Simulation summary

Task: estimate the PET-MAD-S 1.6 (machine-learned potential) result for Li substituting for Hg (site 2 of 2) in SnHg3Se4 (I-42m) (1 in 12).
Answer: energy of substitution -2.13 eV